Computed values

| compound | space group | functional | remark | formation energy [eV/atom] |
|---|---|---|---|---|
| In2MgSe4 | I-4 | mBEEF | doubtful: it includes the strain energy of another functional's geometry | -0.8 |
| NiCu2Ir | I4/mmm | PBEsol | - | 0.2 |
| Ni7W | P-6m2 | SCAN | doubtful: it includes the strain energy of another functional's geometry | 0.1 |
| W2VS5Te | P3m1 | r2SCAN | doubtful: it includes the strain energy of another functional's geometry | -0.8 |
| Sr6ZnIn | Cmmm | HSE06 | doubtful: it includes the strain energy of another functional's geometry | -0.2 |
| HfCu2Ba2S5 | C2/m | r2SCAN+rVV10 | - | -1.7 |
| Zr2HfSe6 | P-31c | PET-OMat-S+D3(BJ) (machine-learned potential) | - | -1.3 |
| Al2Zn3S5Se | R3 | PET-OMat-S (machine-learned potential) | - | -0.9 |
| YAgAl | Pnma | BLYP | doubtful: it includes the strain energy of another functional's geometry | -0.5 |
| Ti4NbC3N2 | R-3m | r2SCAN | - | -1.4 |
| C2H8BrN | C2/m | r2SCAN+D4 | - | -0.4 |
| Al4HgSb4Te | R3m | PET-OMAD-S (machine-learned potential) | - | -0.1 |
| PtCoSi4 | P4/mmm | PET-OMat-S (machine-learned potential) | - | -0.5 |
| Mn2GeCl6 | C2/m | r2SCAN+rVV10 | - | -1.4 |
| Zn3Cd2S3Se2 | R-3m | PBEsol | - | -0.5 |
| Rh2BaSb2 | I4/mmm | r2SCAN | - | -0.8 |
| SnTiZrS6 | P3m1 | r2SCAN+rVV10 | - | -1.3 |
| SnNa2I4 | Cmmm | r2SCAN | - | -1.2 |
| Ti2Ni3 | Cmcm | PBEsol | - | -0.4 |
| AgTiHf | I4mm | HSE06 | doubtful: it includes the strain energy of another functional's geometry | -0.1 |
| ordered GaP0.8Sb0.2 | R3m | PET-OMat-S (machine-learned potential) | - | -0.3 |
| CaScMn2Ge2 | P-3m1 | MACE-MPA-0 (machine-learned potential) | - | -0.4 |
| NpPd2Si2 | I4/mmm | LDA | not the ground state | -0.5 |
| KH2PO3Se | Cm | r2SCAN | - | -1.6 |